{"formula": "rhombohedral SrPd12Si6", "sg": "#166", "xc": "r2SCAN meta-GGA", "principal EFG component Vzz at the Sr site [×10²¹ V/m²]": -3.46, "ηQ(Sr)": 0.00, "Sr quadrupolar coupling constant CQ (absolute value) [MHz]": 25.5, "highest nuclear quadrupole resonance frequency of strontium [MHz]": 4.25, "principal EFG component Vzz at the Si site [×10²¹ V/m²]": 2.20, "ηQ(Si)": 0.61}
{"formula": "PdCuAs6", "sg": "C2/m", "xc": "r2SCAN meta-GGA", "principal EFG component Vzz at the Cu site [×10²¹ V/m²]": 0.87, "ηQ(Cu)": 0.55, "Cu quadrupolar coupling constant CQ (absolute value) [MHz]": 4.61, "highest nuclear quadrupole resonance frequency of copper [MHz]": 2.42}
{"formula": "orthorhombic Cu4TeSe3", "sg": "#31", "xc": "r2SCAN meta-GGA", "principal EFG component Vzz at the Te site [×10²¹ V/m²]": -19.8, "ηQ(Te)": 0.04}
{"formula": "monoclinic Tl3La2YSe6", "sg": "#12", "xc": "r2SCAN+rVV10", "principal EFG component Vzz at the La site [×10²¹ V/m²]": 3.84, "ηQ(La)": 0.16, "La quadrupolar coupling constant CQ (absolute value) [MHz]": 19.1, "highest nuclear quadrupole resonance frequency of lanthanum [MHz]": 4.09, "principal EFG component Vzz at the Y site [×10²¹ V/m²]": 0.78, "ηQ(Y)": 0.60}
{"formula": "triclinic C18H12N6NiS4", "sg": "#2", "xc": "r2SCAN+rVV10", "principal EFG component Vzz at the Ni site [×10²¹ V/m²]": -16.0, "ηQ(Ni)": 0.59, "Ni quadrupolar coupling constant CQ (absolute value) [MHz]": 62.8, "highest nuclear quadrupole resonance frequency of nickel [MHz]": 33.2}
{"formula": "monoclinic CaLa2Ru", "sg": "#11", "xc": "r2SCAN meta-GGA", "principal EFG component Vzz at the Ca site [×10²¹ V/m²]": 0.69, "ηQ(Ca)": 0.88, "Ca quadrupolar coupling constant CQ (absolute value) [MHz]": 0.684, "highest nuclear quadrupole resonance frequency of calcium [MHz]": 0.134, "principal EFG component Vzz at the Ru site [×10²¹ V/m²]": -9.18, "ηQ(Ru)": 0.68}
{"formula": "hexagonal Y3PdCd3Ge2", "sg": "#189", "xc": "r2SCAN meta-GGA", "principal EFG component Vzz at the Cd site [×10²¹ V/m²]": -7.30, "ηQ(Cd)": 0.54, "principal EFG component Vzz at the Ge site [×10²¹ V/m²]": -8.39, "ηQ(Ge)": 0.00, "Ge quadrupolar coupling constant CQ (absolute value) [MHz]": 39.8, "highest nuclear quadrupole resonance frequency of germanium [MHz]": 6.63}
{"formula": "TaVRu", "sg": "I4mm", "xc": "r2SCAN meta-GGA", "principal EFG component Vzz at the Ta site [×10²¹ V/m²]": 5.78, "ηQ(Ta)": 0.00, "Ta quadrupolar coupling constant CQ (absolute value) [MHz]": 443, "highest nuclear quadrupole resonance frequency of tantalum [MHz]": 94.9, "principal EFG component Vzz at the V site [×10²¹ V/m²]": 0.44, "ηQ(V)": 0.00}
{"formula": "tetragonal LaScGe", "sg": "#139", "xc": "r2SCAN meta-GGA", "principal EFG component Vzz at the La site [×10²¹ V/m²]": 1.08, "ηQ(La)": 0.00, "La quadrupolar coupling constant CQ (absolute value) [MHz]": 5.39, "highest nuclear quadrupole resonance frequency of lanthanum [MHz]": 1.15, "principal EFG component Vzz at the Sc site [×10²¹ V/m²]": 1.41, "ηQ(Sc)": 0.37}
{"formula": "hexagonal Ba6PdSb2", "sg": "#189", "xc": "r2SCAN+rVV10", "principal EFG component Vzz at the Pd site [×10²¹ V/m²]": 11.7, "ηQ(Pd)": 0.00, "Pd quadrupolar coupling constant CQ (absolute value) [MHz]": 186, "highest nuclear quadrupole resonance frequency of palladium [MHz]": 55.8, "principal EFG component Vzz at the Sb site [×10²¹ V/m²]": -1.61, "ηQ(Sb)": 0.00}
{"formula": "monoclinic Ti6Ir5Ge", "sg": "#12", "xc": "r2SCAN meta-GGA", "principal EFG component Vzz at the Ge site [×10²¹ V/m²]": -12.3, "ηQ(Ge)": 0.14, "Ge quadrupolar coupling constant CQ (absolute value) [MHz]": 58.3, "highest nuclear quadrupole resonance frequency of germanium [MHz]": 9.71}
{"formula": "rhombohedral GdThAs2", "sg": "#166", "xc": "r2SCAN+rVV10", "principal EFG component Vzz at the Gd site [×10²¹ V/m²]": -0.76, "ηQ(Gd)": 0.13, "Gd quadrupolar coupling constant CQ (absolute value) [MHz]": 23.4, "highest nuclear quadrupole resonance frequency of gadolinium [MHz]": 11.7, "principal EFG component Vzz at the Th site [×10²¹ V/m²]": 2.33, "ηQ(Th)": 0.07}
{"formula": "tetragonal LaIrGa5", "sg": "#123", "xc": "r2SCAN meta-GGA", "principal EFG component Vzz at the La site [×10²¹ V/m²]": -1.18, "ηQ(La)": 0.00, "La quadrupolar coupling constant CQ (absolute value) [MHz]": 5.86, "highest nuclear quadrupole resonance frequency of lanthanum [MHz]": 1.26}
{"formula": "hexagonal niobium monophosphide (NbP)", "sg": "#187", "xc": "r2SCAN meta-GGA", "principal EFG component Vzz at the Nb site [×10²¹ V/m²]": -2.01, "ηQ(Nb)": 0.00, "Nb quadrupolar coupling constant CQ (absolute value) [MHz]": 15.5, "highest nuclear quadrupole resonance frequency of niobium [MHz]": 2.59, "principal EFG component Vzz at the P site [×10²¹ V/m²]": -0.67, "ηQ(P)": 0.00}
{"formula": "orthorhombic CsLuNiO3", "sg": "#63", "xc": "r2SCAN+U", "principal EFG component Vzz at the Cs site [×10²¹ V/m²]": 12.3, "ηQ(Cs)": 0.39, "Cs quadrupolar coupling constant CQ (absolute value) [MHz]": 1.02, "highest nuclear quadrupole resonance frequency of cesium [MHz]": 0.215, "principal EFG component Vzz at the Lu site [×10²¹ V/m²]": 19.1, "ηQ(Lu)": 0.76}
{"formula": "tetragonal ScHfZrRh", "sg": "#99", "xc": "r2SCAN meta-GGA", "principal EFG component Vzz at the Sc site [×10²¹ V/m²]": 0.31, "ηQ(Sc)": 0.00, "Sc quadrupolar coupling constant CQ (absolute value) [MHz]": 1.67, "highest nuclear quadrupole resonance frequency of scandium [MHz]": 0.359, "principal EFG component Vzz at the Hf site [×10²¹ V/m²]": 3.36, "ηQ(Hf)": 0.00}